Simulation summary

Q: What does B2GP-PLYP-D3(BJ)//ωB97X-D3(BJ) give for the electron-induced cleavage of a free GaCl(PH$_{3}$) molecule into neutral GaCl, the PH$_{3}$⁺ fragment ion and 2 outgoing electrons (remark: not checked against measurements)?
A: The thermochemical threshold E$_{th}$(0 K) is 9.86 eV.

Q: What does PBE0-D3(BJ)//ωB97X-D3(BJ) give for the process CHCl$_{3}$(g) + e⁻ → CHCl$_{2}$(g) + Cl⁺(g) + 2e⁻?
A: The thermochemical threshold E$_{th}$(0 K) is 16.03 eV.

Task: estimate the r2SCAN-D4//ωB97X-D3(BJ) result for dissociative electron attachment to gas-phase GaCl$_{2}$(NH$_{2}$) yielding Cl⁻ and GaCl(NH$_{2}$) (remark: not checked against measurements).
Answer: thermochemical threshold E$_{th}$(0 K) 0.72 eV

Q: What does CCSD(T)//ωB97X-D3(BJ) give for the gas-phase dissociative ionization e⁻ + MoCl3(OMe) → MoCl3⁺ + OCH3 + 2 e⁻ (remark: not checked against measurements)?
A: The thermochemical threshold E$_{th}$(0 K) is 12.33 eV.

Task: estimate the PBE0-D3(BJ)//ωB97X-D3(BJ) result for the process NiCl$_{2}$(g) + e⁻ → NiCl(g) + Cl⁺(g) + 2e⁻ (remark: not checked against measurements).
Answer: thermochemical threshold E$_{th}$(0 K) 16.88 eV

Q: What does r2SCAN-D4//ωB97X-D3(BJ) give for the gas-phase dissociative ionization e⁻ + GeMe3(NSi2H6) → GeMe2(NSi2H6) + CH3⁺ + 2 e⁻ (remark: not checked against measurements)?
A: The thermochemical threshold E$_{th}$(0 K) is 13.28 eV.

Q: What does B2GP-PLYP-D3(BJ)//ωB97X-D3(BJ) give for the gas-phase dissociative electron attachment e⁻ + RuMe(CO)2 → RuMe(CO)⁻ + CO (remark: not checked against measurements; a ground state's spin is unsure)?
A: The thermochemical threshold E$_{th}$(0 K) is 0.51 eV.

Task: estimate the r2SCAN-D4//ωB97X-D3(BJ) result for I-atom loss on electron ionization of gaseous CuI$_{2}$ (products: CuI⁺ + I + 2 e⁻) (remark: not checked against measurements; the double hybrid and the other functionals disagree; includes a large, rough spin-orbit shift).
Answer: thermochemical threshold E$_{th}$(0 K) 11.10 eV